First-principles data

When rhombohedral RbUF<sub>6</sub> in R-3 is calculated with LDA+U (remark: doubtful), the lowest optical phonon at the zone centre (negative if imaginary) is 85.55 cm⁻¹.

When tetragonal ZrIr<sub>2</sub>Au in P4/mmm is calculated with PET-OMAD-S (machine-learned potential), the lowest optical phonon at the zone centre (negative if imaginary) is 115.8 cm⁻¹.

When monoclinic Si<sub>2</sub>H<sub>2</sub>Cl<sub>4</sub> in P2<sub>1</sub>/c (at 1 GPa) is calculated with HSE06+D3, the lowest optical phonon at the zone centre (negative if imaginary) is 38.13 cm⁻¹.

When tetragonal Sc<sub>2</sub>Ti<sub>2</sub>CdSb in I4mm is calculated with SevenNet-l3i5 (machine-learned potential), the lowest optical phonon at the zone centre (negative if imaginary) is 64.68 cm⁻¹.